Calculated properties

At the SCAN level, SnHgS2 (P3m1, no. 156) (at 2 gigapascals) shows a volume of 28.1 Å³ per atom.
According to r2SCAN meta-GGA, Rb2CuMnCl6 (P-3m1) has a volume of 25.6 Å³ per atom.
At the DFT (PBEsol) level, NbMo5 (Cmmm, no. 65) shows a volume of 15.6 Å³ per atom.
At the HSE06 hybrid DFT level, Cu2Ga3Sn (Cmmm, no. 65) shows a volume of 17.2 Å³ per atom.
At the DFT-LDA level, Hf4BC3 (Pm-3m, no. 221) shows a volume of 12.3 Å³ per atom.
At the r2SCAN meta-GGA level, Cs2AgCuBr6 (I4/mmm) (+1% biaxial strain in the (001) plane) shows a volume of 32.5 Å³ per atom.
At the r2SCAN meta-GGA level, AgAu7CuSn2 (Cm, no. 8) (under uniaxial strain of -2.25% in the [100] direction) shows a volume of 18.7 Å³ per atom.
At the r2SCAN meta-GGA level, ordered ZnPbAs0.5PSb0.5 (P1, no. 1) shows a volume of 26.6 Å³ per atom.